Simulation summary

[PET-OMat-S+D3(BJ) (machine-learned potential)] ScBiSb2Te6 (Cm), V_{Sb}[0] (site 1 of 2), relative to the pure elements, supercell of 30 atoms: ΔEf = 1.6 eV
[LDA] CaCuAs (I41md), As_{Cu}[0], relative to the pure elements, supercell of 30 atoms (remark: doubtful: it includes the strain energy of another functional's geometry): ΔEf = 0.2 eV